Simulation summary

Q: What does HSE06 give for monoclinic erbium orthoborate (ErBO3) (C2/c) (remark: 4f levels left out)?
A: The calculated smallest direct gap is 7.48 eV.

Q: What does HSE06 give for monoclinic Ag2ZnSnTeS3 (Cm)?
A: The calculated smallest direct gap is 0.90 eV.

When Y2O3 (cubic, Ia-3) is measured, the band gap is 5.6 eV.
Q: What does HSE06 give for B-type yttrium oxide?
A: The calculated smallest direct gap is 5.82 eV.

Q: What does HSE06 give for monoclinic LiCuAsP3 (Pc)?
A: The calculated smallest direct gap is 1.77 eV.

Task: estimate the HSE06 result for triclinic Cu4CdZnP16 (P-1).
Answer: calculated smallest direct gap 1.41 eV

In the lab, Se0.5Te0.5 (alloy, P3121) shows an optical gap of 0.75 eV (approximate, nominal composition, optical absorption).
Q: What does HSE06 give for triclinic TeSe (P1)?
A: The calculated smallest direct gap is 1.09 eV and the calculated electronic band gap Eg with SOC included is 0.86 eV.

Q: What does HSE06 give for tetragonal strontium tungstate?
A: The calculated smallest direct gap is 6.07 eV and the calculated electronic band gap Eg with SOC included is 6.03 eV.

Task: estimate the HSE06 result for trigonal Pd3P2Se6S2 (P-3m1).
Answer: calculated smallest direct gap 2.19 eV

Q: What does HSE06 give for MgS (P42/mnm)?
A: The calculated smallest direct gap is 4.49 eV.

Task: estimate the r2SCAN result for rhombohedral ZnAl4As4S (R3m).
Answer: calculated smallest direct gap 1.91 eV

Q: What does r2SCAN give for trigonal ScAlF6 (P312)?
A: The calculated smallest direct gap is 7.41 eV.

Q: What does HSE06 give for Rb2Pt (Pn-3m)?
A: The calculated smallest direct gap is 1.82 eV and the calculated electronic band gap Eg with SOC included is 1.21 eV.

Experiment gives Zn2SiO4 (willemite, R-3) a band gap of 5.4 eV and a density of 4.04 g/cm³ (specific gravity of natural mineral).
Q: What does HSE06 give for zinc silicate phase IV?
A: The calculated smallest direct gap is 4.61 eV, the theoretical density is 4.53 g/cm³ and the energy above the convex hull of competing phases is 54 meV per atom.

Task: estimate the r2SCAN+U result for monoclinic TlPbCuSiO4 (P2_1/c).
Answer: calculated smallest direct gap 2.32 eV

Q: What does r2SCAN give for orthorhombic RbNaMgCl4 (Pmc2_1)?
A: The calculated smallest direct gap is 5.72 eV.

Q: What does HSE06 give for cubic ordered BeSe0.75S0.25 (P-43m)?
A: The calculated smallest direct gap is 3.43 eV, the calculated electronic band gap Eg with SOC included is 3.30 eV, the theoretical density is 3.88 g/cm³ and the energy above the convex hull of competing phases is 12 meV per atom.